Within DD-PBE0 on HSE06 geometries, a nearest-neighbor $\mathrm{N_{O}}$–$\mathrm{V_{Mg}}$ pair in B1 magnesium oxide (charge -1, spin 1, about C2v symmetry, nucleus: Mg with 5 O at 2.03 to 2.15 Å and 1 N at 2.19 Å, 2.19 Å from the atom with the most spin, mean of 4 alike) is found to have a C$_Q$(²⁵Mg) of -3.19 MHz and a Voronoi atomic spin population ρ of 0.010 electrons.